Calculated properties

| Formula | Space group | System | Method | Remark | ⁹¹Zr dipolar hyperfine term T (A∥ = a_iso + 2T) [MHz] |
|---|---|---|---|---|---|
| monoclinic ZrO2 | P21/c | La on Zr's site next to interstitial H, charge +1, spin 1/2, about C1 symmetry, nucleus: Zr with 7 O at 2.01 to 2.37 Å, 2.13 Å from the atom with the most spin | DFT-HSE06 | a lower, rearranged state exists; the isotropic part lacks core polarization | -1.21 |